Calculated properties

At the DFT-r2SCAN level, polar orthorhombic (Pca21) Hf0.5Zr0.5O2 with Y on 12.5% of the cation sites, Ti on 6.25% of the cation sites and compensating vacancies on 3.12% of the O sites (stress-free, one quasi-random Hf13Zr13Y4Ti2O62 cell) shows a mean static permittivity (at fixed strain) of 25.3, a static permittivity along the long axis a (at fixed strain) of 21.7, a static permittivity along b (at fixed strain) of 26.2 and a static permittivity along the polar axis c (at fixed strain) of 28.0.
At the DFT-PBEsol level, a (100) superlattice of anatase TiO2 and ZrO2 (2 and 1 cation planes in turn, stress-free, space group C2/m, the ideal anatase cell's axes, single domain at 0 K and fixed strain) (remark: the same calculation in r2SCAN+rVV10 missed its lab check) shows a mean static permittivity of 59.8, a static permittivity normal to the layers of 57.0, a static permittivity along a of 57.0, a static permittivity along b of 95.5 and a static permittivity along c of 27.1.
At the DFT-PBEsol level, the Ruddlesden–Popper (RP) compound Sr₂TiO₄ (single-domain I4/mmm phase at 0 K, (001) thin film with +0.5% in-plane biaxial strain, axes as in the undistorted RP cell, a ≤ b, strain held fixed) (remark: the same calculation in r2SCAN+rVV10 missed its lab check) shows a mean static permittivity of 85.0, a static permittivity normal to the film of 19.3, a static permittivity along a of 118, a static permittivity along b of 118 and a static permittivity along c of 19.3.
According to r2SCAN+rVV10, polar Pca2₁ ZrO₂ with cation-site fractions of 6.25% La and 6.25% Nb ((001) growth plane, 0% biaxial strain, disorder represented by a single quasi-random Zr₂₈La₂Nb₂O₆₄ supercell) (remark: not checked against measurements) has a mean static permittivity (at fixed strain) of 27.8, a static permittivity normal to the film (at fixed strain) of 30.5, a mean optical permittivity of 5.12, a static permittivity along the long axis a (at fixed strain) of 23.1, a static permittivity along b (at fixed strain) of 30.0 and a static permittivity along the polar axis c (at fixed strain) of 30.5.